crystal; case; functional; remark; lower bound of log10 of the oxidized-W-to-SiO₂ uptake-rate ratio at 150 °C; lower bound of log10 of the oxidized-W-to-SiO₂ uptake-rate ratio at 250 °C; lower bound of log10 of the oxidized-W-to-SiO₂ uptake-rate ratio at 350 °C; upper limit of log10 of the uptake rate on oxidised W over that on SiO₂ at 150 °C; upper limit of log10 of the uptake rate on oxidised W over that on SiO₂ at 250 °C; upper limit of log10 of the uptake rate on oxidised W over that on SiO₂ at 350 °C
amorphous WO3 with 4.1 OH per nm² (a model of tungsten's native oxide) versus amorphous SiO2 with 4.1 OH per nm²; initial uptake of (1-ethyl-1,4-cyclohexadiene)(ethylbenzene)ruthenium with no inhibitor, precursor at 10 Pa; transition-state theory on optB88-vdW//r²SCAN+rVV10 (no better than guessing on published processes); "r2SCAN+rVV10 missed its lab check on sticking probabilities; first steps on ideal surfaces, not a film's selectivity; one patch of a glass that a learned potential made; the limits are for a further step that takes 1 s or no time; the reference surface relaxed to a lower form; the slab has a lower form; this approach missed its lab check on selectivity; uptake on SiO2 is rough; uptake on oxidised W is rough"; -0.3; -2.0; -2.5; 0.9; 4.1; 4.7